Computed values

DFT (r2SCAN) predicts that HfPTe in Immm (remark: metallic, and in good metals electrons carry most of the heat) has a bulk over shear modulus of 1.52, a longitudinal sound speed of 4.25 km/s, a transverse sound speed of 2.52 km/s, a mean sound speed of 2.79 km/s, a Debye temperature of 294 K and a minimum lattice thermal conductivity of 0.65 W/(m K).
DFT (r2SCAN) gives cubic Li3 O3 Sb1 in I-43m a bulk over shear modulus of 1.16, a longitudinal sound speed of 5.61 km/s, a transverse sound speed of 3.55 km/s, a mean sound speed of 3.91 km/s, a Debye temperature of 519 K and a minimum lattice thermal conductivity of 1.4 W/(m K).